Computed values

With r2SCAN, we obtain for RuCuAl4 (space group No. 123) (+1.5% biaxial strain in the (001) plane) an out-of-plane strain ε_⊥ for the (001) orientation of -1.409 %.

With r2SCAN, we obtain for Nb2NiPt (space group No. 10) (+1.5% biaxial strain in the (001) plane) an out-of-plane strain ε_⊥ for the (001) orientation of -1.279 %.

With r2SCAN, we obtain for Pt2Pd8MgInGe2 (space group No. 139) (+1.2% biaxial strain in the (001) plane) an out-of-plane strain ε_⊥ for the (001) orientation of -1.571 %.

With r2SCAN, we obtain for ordered W1.5Mo1.5Pt (space group No. 115) (+2.4% biaxial strain in the (001) plane) an out-of-plane strain ε_⊥ for the (001) orientation of -3.044 %.

Calculations on Mn4CoPtNi4 (space group No. 83) (+2% biaxial strain in the (001) plane) with PBEsol (remark: not the ground state) yield an out-of-plane strain ε_⊥ for the (001) orientation of -2.067 %.

Calculations on MnNi5Fe2 (space group No. 139) (-1% biaxial strain in the (001) plane) with PBEsol yield an out-of-plane strain ε_⊥ for the (001) orientation of 1.034 %.

Calculations on Nb5CrMn4 (space group No. 123) (-4.5% biaxial strain in the (001) plane) with PBEsol yield an out-of-plane strain ε_⊥ for the (001) orientation of 3.463 %.

Calculations on Ti3Cu4 (space group No. 139) (-2.4% biaxial strain in the (001) plane) with r2SCAN yield an out-of-plane strain ε_⊥ for the (001) orientation of 2.807 %.

Calculations on zircon LuVO4 (+3% biaxial strain in the (001) plane) with HSE06 yield an out-of-plane strain ε_⊥ for the (001) orientation of -1.478 %.

With HSE06, we obtain for ZrGeO4 (space group No. 125) (+1% biaxial strain in the (001) plane) an out-of-plane strain ε_⊥ for the (001) orientation of -0.597 %.

Calculations on CuSbAs2 (space group No. 122) (+3% biaxial strain in the (001) plane) with r2SCAN yield an out-of-plane strain ε_⊥ for the (001) orientation of -3.214 %.

With r2SCAN, we obtain for Bi2O3 (space group P-421c) (+0.5% biaxial strain in the (001) plane) an out-of-plane strain ε_⊥ for the (001) orientation of -0.152 %.

With r2SCAN, we obtain for ordered W0.5Mo0.5Ge0.5Si1.5 (space group No. 99) (+0.75% biaxial strain in the (001) plane) an out-of-plane strain ε_⊥ for the (001) orientation of -0.270 %.

With r2SCAN, we obtain for NbO2 (space group I41/amd) (-3% biaxial strain in the (001) plane) an out-of-plane strain ε_⊥ for the (001) orientation of 1.033 %.

With HSE06, we obtain for ordered MgTiIrIn0.5Al0.5 (space group No. 115) (-0.5% biaxial strain in the (001) plane) an out-of-plane strain ε_⊥ for the (001) orientation of 0.725 %.

With PBEsol, we obtain for MoFe2Pt3 (space group No. 123) (-2.4% biaxial strain in the (001) plane) an out-of-plane strain ε_⊥ for the (001) orientation of 2.263 %.